## TiCoGa5 in P4/mmm, ε_[001] = +2%, uniaxial
PBE results
volume: 15.6 Å³ per atom

## Pb2SSe in R-3m
PBEsol results
volume: 26.9 Å³ per atom

## Ni2Ti2N3F3 in R3, +1% equibiaxial strain in (0001)
PBE results
volume: 11.6 Å³ per atom

## Ti4CoNi3Si4 in Pm
PBEsol results
volume: 12.8 Å³ per atom